a regular Si-Si bond near the interface of SiO2 on Si0.5Ge0.5(001) strained to Si (1.6 Å into the Si0.5Ge0.5 from interface 1, total charge 0, reaction: Si-Si + H2 → Si-H + H-Si) was studied in HISS + transition-state theory with a kT/h prefactor (remark: one path at one site in one model; not checked against measurements), where its log10 of the zero-point-corrected reverse rate per second (at 125 °C) equals -9.8 and its log10 of the zero-point-corrected reverse rate per second (at 400 °C) equals -0.3.